First-principles data

Within r2SCAN+rVV10, ThI3Cl [P-1] is found to have a ρ of 5.91 g cm⁻³, a formation energy ΔEcp relative to the most competing phases of 17 meV atom⁻¹ and an E_coh of 4.09 eV atom⁻¹.